DFT results

Sc₃Cr₂O₃Cl₉ [P-3] was studied in r2SCAN+rVV10 (remark: the magnetic order is undecided), where its total magnetic moment per atom equals 0.35 μ_B/atom.

Na₃CoCl₆ [R-3] was studied in r2SCAN+U, where its total magnetic moment per atom equals 0.00 μ_B/atom.

NbW8Mo [R3m] was studied in DFT-r2SCAN, where its total magnetic moment per atom equals 0.00 μ_B/atom.

LuZnIn [P6₃mc] was studied in DFT-r2SCAN, where its total magnetic moment per atom equals 0.00 μ_B/atom.

NbSe₂Br₂ [C2/m] was studied in r2SCAN+rVV10, where its total magnetic moment per atom equals 0.00 μ_B/atom.

Within r2SCAN+rVV10, Cu₃BrCl₂ [Cmc2₁] is found to have a total magnetic moment per atom of 0.00 μ_B/atom.

LiScGe [P-62m] was studied in DFT-PBE, where its total magnetic moment per atom equals 0.00 μ_B/atom.

NbIn7S2 [P-6m2] was studied in r2SCAN+rVV10, where its total magnetic moment per atom equals 0.00 μ_B/atom.

Within DFT-r2SCAN, Ti₂Cu₃ [P4/nmm] is found to have a total magnetic moment per atom of 0.00 μ_B/atom.

CrSi2 [I4/mmm] was studied in DFT-PBE, where its total magnetic moment per atom equals 0.00 μ_B/atom.

Au2InBSe4 [C2/c] was studied in r2SCAN+rVV10, where its total magnetic moment per atom equals 0.00 μ_B/atom.

Within r2SCAN+rVV10, CaPb₂OsO₆ [P2₁/c] is found to have a total magnetic moment per atom of 0.20 μ_B/atom.

Gd2Pt [Pnma] was studied in DFT-r2SCAN, where its total magnetic moment per atom equals 5.08 μ_B/atom.

Within r2SCAN+rVV10, BaCu₂P₄ [I4/mmm] is found to have a total magnetic moment per atom of 0.00 μ_B/atom.

Within DFT-r2SCAN, CuGe₄P₃ [C222₁] is found to have a total magnetic moment per atom of 0.00 μ_B/atom.

Within DFT-HSE06, antifluorite cuprous selenide [Fm-3m] is found to have a total magnetic moment per atom of 0.00 μ_B/atom.